formula & symmetry & system & theory & remark & total magnetic moment per atom [μ_B/atom] \\
\hline
hafnium tantalum titanium oxide (HfTaTi$_{2}$O$_{8}$) & C2/m & in the HfTaNb$_{2}$O$_{8}$ lattice & GGA-PBEsol & - & 0.08 \\
Ru-Pt-Ni compound Ru$_{5}$Pt$_{2}$Ni & R-3m & - & SCAN+rVV10 & - & 0.49 \\
Co-Cu compound Co$_{3}$Cu$_{5}$ & P4/mmm & - & r²SCAN & - & 0.67 \\
Sc4CoCu3 & P4/mmm & -2.4% biaxial strain in the (001) plane & HSE & doubtful & 0.06 \\
europium gold phosphide (EuAuP) & I-4m2 & - & GGA-PBEsol & - & 2.30 \\
iron silicide (Fe$_{5}$Si) & P-62m & biaxially strained by +0.5% in the (0001) plane & BLYP & - & 1.92 \\
FeCoPd4Ni10 & C2/m & -0.5% uniaxial strain along [010] & HSE & - & 0.93 \\
manganese aluminium boride MAB phase & Cmmm & uniaxially strained by -2% along [001] & GGA-PBEsol & - & 0.10 \\
strontium copper platinum oxide (Sr$_{3}$CuPtO$_{6}$) & C2/c & - & r²SCAN & - & 0.09 \\
CrS (chromium monosulfide) & P6$_{3}$/mmc & biaxially strained by +1.2% in the (0001) plane & LDA & - & 0.00 \\
Fe-Ga-Zn compound Fe$_{3}$GaZn$_{2}$ & P4/mmm & - & LDA & doubtful: it relaxed to a cell whose proportions differ from the given one's by over 8% & 0.70 \\
CrP2Se6 & R3 & +3% biaxial strain in the (0001) plane & r²SCAN & - & 0.22 \\